Calculations on hexagonal Zr$_{6}$TiAs$_{2}$ [P$\bar{6}$2m] with r2SCAN yield a number of 4p electrons per arsenic atom in filled states of 3.8 and an As 4p-band center vs. E$_{F}$ (occupied states) of -3.87 eV.
Calculations on cubic CuIr$_{5}$S$_{8}$ [F$\bar{4}$3m] with r2SCAN yield a number of 3d electrons per copper atom in filled states of 9.7, a Cu 3d-band center vs. E$_{F}$ (occupied states) of -2.55 eV, a number of 5d electrons per iridium atom in filled states of 7.6, an Ir 5d-band center vs. E$_{F}$ (occupied states) of -3.21 eV, a number of 3p electrons per sulfur atom in filled states of 4.4 and a S 3p-band center vs. E$_{F}$ (occupied states) of -4.97 eV.
With r2SCAN, we obtain for BaBiTeO6 [P312] a number of 5p electrons per barium atom in filled states of 5.9, a Ba 5p-band center vs. E$_{F}$ (occupied states) of -11.58 eV, a number of 6s electrons per bismuth atom in filled states of 1.5, a Bi 6s-band center vs. E$_{F}$ (occupied states) of -9.04 eV, a number of 6p electrons per bismuth atom in filled states of 1.2 and a Bi 6p-band center vs. E$_{F}$ (occupied states) of -4.88 eV.
With r2SCAN, we obtain for NiRuGaAl [F-43m] a number of 4p electrons per gallium atom in filled states of 2.2, a Ga 4p-band center vs. E$_{F}$ (occupied states) of -4.79 eV, a number of 3p electrons per aluminum atom in filled states of 2.1 and an Al 3p-band center vs. E$_{F}$ (occupied states) of -4.80 eV.
Calculations on cubic AgPtO$_{3}$ [Fd$\bar{3}$m] with r2SCAN yield a number of 4d electrons per silver atom in filled states of 9.7, an Ag 4d-band center vs. E$_{F}$ (occupied states) of -2.43 eV, a number of 5d electrons per platinum atom in filled states of 7.4, a Pt 5d-band center vs. E$_{F}$ (occupied states) of -4.28 eV, a number of 2p electrons per oxygen atom in filled states of 4.8 and an O 2p-band center vs. E$_{F}$ (occupied states) of -3.90 eV.
Calculations on triclinic Re$_{2}$TeSe$_{2}$S [P$\bar{1}$] with r²SCAN+rVV10 yield a number of 4p electrons per selenium atom in filled states of 4.3, a barycentre of the filled part of the Se 4p band referenced to the valence band edge E$_{v}$ of -3.54 eV, a number of 3p electrons per sulfur atom in filled states of 4.2 and a barycentre of the filled part of the S 3p band referenced to the valence band edge E$_{v}$ of -4.61 eV.
Calculations on tetragonal La$_{5}$AgAu$_{4}$ [P4/mmm] with r2SCAN yield a number of 5d electrons per gold atom in filled states of 9.6 and an Au 5d-band center vs. E$_{F}$ (occupied states) of -4.84 eV.
Calculations on monoclinic Cs$_{2}$NaBP$_{2}$ [C2/m] with r²SCAN+rVV10 yield a number of 5p electrons per cesium atom in filled states of 5.9, a barycentre of the filled part of the Cs 5p band referenced to the valence band edge E$_{v}$ of -8.86 eV, a number of 2p electrons per boron atom in filled states of 2.5, a number of 3p electrons per phosphorus atom in filled states of 4.2 and a barycentre of the filled part of the P 3p band referenced to the valence band edge E$_{v}$ of -1.57 eV.
Calculations on Au2PdSn [F-43m] with r2SCAN yield a number of 5p electrons per tin atom in filled states of 2.8 and a Sn 5p-band center vs. E$_{F}$ (occupied states) of -4.03 eV.
Calculations on La2ZnMnO6 [P21/c] with r²SCAN+U yield a number of 5d electrons per lanthanum atom in filled states of 1.1, a barycentre of the filled part of the La 5d band referenced to the valence band edge E$_{v}$ of -2.71 eV, a number of 4f electrons per lanthanum atom in filled states of 0.2, a barycentre of the filled part of the La 4f band referenced to the valence band edge E$_{v}$ of -1.77 eV, a number of 3d electrons per zinc atom in filled states of 9.9 and a barycentre of the filled part of the Zn 3d band referenced to the valence band edge E$_{v}$ of -4.55 eV.
With r²SCAN+U, we obtain for LaZnFeSnO6 [Pc] a number of 2p electrons per oxygen atom in filled states of 5.1 and a barycentre of the filled part of the O 2p band referenced to the valence band edge E$_{v}$ of -2.15 eV.
Calculations on orthorhombic La$_{3}$IrSi$_{2}$ [Pnma] with r2SCAN yield a number of 3p electrons per silicon atom in filled states of 2.9 and a Si 3p-band center vs. E$_{F}$ (occupied states) of -2.01 eV.